Calculated properties

the gas-phase dissociation Pt(C2H4)(CO)2 → Pt(C2H4)(CO) + CO was studied in ωB97M-V//ωB97X-D3(BJ) (remark: not checked against measurements), where its 0 K bond dissociation energy equals 1.33 eV.
Within HSE06 hybrid DFT, interstitial B in cristobalite-like GeSe2 (I-42d) (remark: a lower state may be missing; the guest may have taken a host atom's site; this method missed its lab check) is found to have a highest stable charge state of 2 e.
gaseous [InBr3]2 (name: indium tribromide dimer) was studied in ωB97X-D3(BJ), where its ZPE equals 0.151 eV and its harmonic wavenumber of the highest-frequency mode equals 311 cm^-1.
MoCl4* on Mo(111) was studied in rev-vdW-DF2 (remark: some starts fell apart, so it may be short-lived), where its nearest-neighbour distance from adsorbate Mo to surface Mo equals 2.42 angstrom, its shortest Cl-Mo distance (adsorbate Cl, surface Mo) equals 2.42 angstrom and its maximum Mo-Cl bond length within the adsorbate equals 2.65 angstrom.
The (O_i–W_Hf) defect complex in ordered Hf0.5Zr0.5O2 (Pc) (ordered alloy, lowest-energy configuration for each charge state) was studied in r2SCAN meta-GGA (remark: not checked against measurements), where its lowest of the three principal elastic dipole components, charge +2, Fermi level pinned to the VBM (positive = lattice dilation) equals -8.4 eV, its second-largest principal value of the elastic dipole tensor P_ij at q = +2 with the Fermi level at the valence band edge (positive sign for expansion) equals 7.4 eV and its maximum principal elastic dipole, charge +2, E_F − E_VBM = 0 (positive for expansion) equals 9.0 eV.
Within DFT (PBEsol), a free-standing 1.74 nm diameter [100] nanowire of CoAl (Pm-3m) (60 atoms per repeat, as Al30Co30) is found to have a N_broken/N_bulk for bonds no longer than 2.93 Å in the ideal cut of 14 % and a share of atoms with fewer nearest neighbours than in the bulk (ideal cut) of 47 %.
Al(CH3)2(ads) + Ti(CH3)Cl3(ads) → Al(CH3)2Cl(ads) + Ti(CH3)Cl2(ads) on Al-terminated γ-TiAl(110) was studied in optB88-vdW//rev-vdW-DF2 (remark: this method puts whole depositions too far uphill), where its reaction energy E_rxn, non-interacting separate adsorbates equals 0.11 eV.
aluminum cluster (n = 2) on a bare monoclinic-phase HfO2(-111) substrate (not reacted with the substrate) was studied in rev-vdW-DF2 (remark: the same calculation in r2SCAN+rVV10 missed its lab check; the heaped form may be barely stable, or a saddle), where its energy of the heaped or upright form less the flat-lying form equals 0.67 eV.
the gas-phase reaction WF3(OH)3 → WF3(OH)2 + OH was studied in a collision-limit estimate on CCSD(T)//PBE0-D3(BJ) (remark: not checked against measurements), where its common logarithm of an upper bound on the high-pressure-limit rate constant in s⁻¹ at 200 °C equals -21.2, its common logarithm of an upper bound on the high-pressure-limit rate constant in s⁻¹ at 300 °C equals -14.3 and its common logarithm of an upper bound on the high-pressure-limit rate constant in s⁻¹ at 400 °C equals -9.4.
The reaction MoO2Cl2 → MoO2Cl* + Cl* at a full inhibitor layer of acetylacetone (enol) (bound by Hacac → C5H7O2* + ½ H2; 3.4 per nm²), less one molecule per cell, on bare TiN(100) (1.78 nm² cell) was studied in r2SCAN+rVV10 (remark: not checked against measurements), where its energy of the adsorbed products relative to the separated reactants equals -3.81 eV.
Within HSE06 ΔSCF, an Al atom (bonded to 4 O at 1.72 to 1.88 Å; 3.9 Å from the defect's centre; 4.7 Å into the amorphous Al2O3 from the interface) at interstitial H (charge +1; 5.1 Å into the amorphous Al2O3 from the interface) in a stack of amorphous SiO2 capped with amorphous Al2O3 (remark: atoms' shifts narrowly missed their lab check; one small model of the interface; includes a wider rearrangement of the stack; the frozen core made Al's shifts 12% off in test molecules) is found to have an Al 2p XPS peak shift toward higher binding energy from the average position inside the amorphous Al2O3 before the defect is introduced of 0.67 eV.
Within LAK on r2SCAN geometries, a Ga atom (bonded to 4 O; 3.61 Å from the defect) at interstitial H (charge -1; as H on metal; nearest metals Zn at 1.7 Å, In at 1.8 Å, In at 2.8 Å, Ga at 3.3 Å and Zn at 3.5 Å) in amorphous InGaZnO4 quenched at 3 K/ps (remark: such values missed their lab check; a learned potential made the glass; usually not the lowest form at this charge) is found to have a ⁷¹Ga C_Q of 14.9 MHz.